{"compound": "a free-standing (001) film of 7 cation layers cut from rutile (P42/mnm) SnO2", "system": "bare", "method": "one-shot HSE06 on r²SCAN+rVV10 orbitals and geometries", "remark": "not checked against measurements; a one-shot gap may be too wide; the k-mesh can miss a band edge", "electron affinity averaged over both surfaces [eV]": 5.29, "calculated energy band gap (counting any surface states) [eV]": 2.27}